1. PbSnRu<sub>2</sub>O<sub>6</sub> [R3], neutral ruthenium vacancy (site 2 of 2), 30-atom supercell: r²SCAN mean outward shift of the defect site's first shell of neighbours 0.174 Å
2. Ti2Te [I4/mmm], Hf substituting for Ti, 1 in 18: r²SCAN substitution energy 0.35 eV
3. FeCo<sub>3</sub>Ga<sub>2</sub> [P4/mmm], zinc dopant on an iron site, 1 out of 4: r²SCAN (remark: doubtful) largest spin moment on one atom 3.070 μB
4. MnP-type PdGe [Pnma], (110) surface, 7.6 Å film: SOGGA work function 4.44 eV